DFT results

Within r2SCAN meta-GGA, triclinic Sr2ZrTi(BO3)4 [P-1] (gap: own, wavelength: 589, thickness: 500) is found to have a calculated height of the onset of absorption above the band gap of 0.06 eV, a calculated Kane energy of the transition across the least direct gap of 0.00 eV, a refractive index at 589 nm of 1.96 and a birefringence at 589 nm of 0.123.

Within r2SCAN meta-GGA, CdZnGa3As3S2 [Pmn21] is found to have a calculated band gap of 0.93 eV.